DFT results

With r2SCAN+rVV10//rev-vdW-DF2, we obtain for RuO4(ads) on Ru(10-15) (remark: the same calculation in rev-vdW-DF2 missed its lab check on binding energies) a ΔG_ads (harmonic approximation, 200 °C, 10 Pa) of -6.05 eV, a ΔG_ads (harmonic approximation, 300 °C, 10 Pa) of -5.78 eV and a ΔG_ads (harmonic approximation, 400 °C, 10 Pa) of -5.51 eV. With LAK ΔSCF on r2SCAN geometries, we obtain for a Mo atom (bonded to 1 O at 2.01 Å and 10 Mo at 2.62 to 3.25 Å; in the electrode's outer plane) in a stack of Mo(110)/amorphous Al2O3/Mo(110) with an excess of 6.2 O atoms nm⁻² (remark: atoms' shifts narrowly missed their lab check; one small model of the interface; the stack has a lower, rebuilt form) a Mo 3d5/2 XPS peak position in binding energy (E_F = 0, calibrated to one measured peak) of 228.22 eV and a Mo 3d BE shift vs. the electrode-interior average of 0.11 eV.